DFT results

Q: What does r2SCAN meta-GGA give for a neutral O vacancy in Cd2OTe (space group I-42d) (32-atom cell, from the pure elements)?
A: The formation enthalpy is 3.07 eV.

Task: estimate the N12 result for Co2Sc7Se2 (space group Imm2, No. 44).
Answer: density of states within about 0.4 eV of the Fermi energy 0.928 states/eV per atom

Task: estimate the MACE-MPA-0 (machine-learned potential) result for ordered CdSe0.375S0.125Te0.5 (space group Pm, No. 6).
Answer: modulus of rigidity (Hill average) 12.99 GPa, VRH Young's modulus 34.91 GPa, maximum zone-centre phonon frequency ω_max of the modelled cell 237.9 cm⁻¹, energy relative to the composition-weighted average of Cd2SeTe and Cd2STe in their R3m forms -0.780 meV per atom, Poisson's ratio (Voigt–Reuss–Hill average) 0.344 and longitudinal sound velocity v_l (polycrystalline) 3.212 km s⁻¹

Task: estimate the r2SCAN+SOC result for the (11-20) face of cesium hexafluoroiodate(V) (space group R-3, No. 148) (thickness t = 16.2 Å).
Answer: VBM depth below vacuum 7.65 eV

Task: estimate the r2SCAN meta-GGA result for W3TiO8 (space group P2, No. 3).
Answer: density of states within about 0.4 eV of the Fermi energy 0.416 states/eV per atom and energy relative to the composition-weighted average of WO2 and TiO2 in their Pbcn forms 81.77 meV per atom

Task: estimate the HSE06 hybrid DFT result for ordered Zr4NiAl0.5Ga0.5 (space group P422, No. 89).
Answer: E_form -0.33 eV atom⁻¹

Q: What does r2SCAN+D3(BJ)-ATM give for a (1 0 0)-oriented Ru5Ta2As surface (space group Pbam, No. 55) (thickness t = 10.8 Å)?
A: The density of states within about 0.2 eV of the Fermi energy is 0.614 states/eV per atom.

Q: What does DFT (PBEsol) give for neutral scandium on the antimony site in ordered Sc5Sb1.5As1.5 (space group P-62m, No. 189) (32-atom simulation cell, with respect to the elemental phases)?
A: The formation enthalpy is 3.68 eV.